DFT results

We ran DFT-HSE06 on AgPdO2 (C2/m) and found that its calculated band gap is 1.35 eV. When Al4NAs3 (Amm2) (+1.5% (001) biaxial strain) is calculated with DFT-r2SCAN, the calculated band gap is 0.00 eV. When PtCuCo2W2Ti2 (Fmmm) is calculated with DFT-HSE06, the calculated band gap is 0.00 eV. We ran DFT-PBEsol on CaCoF6 (R-3m) and found that its calculated band gap is 0.00 eV.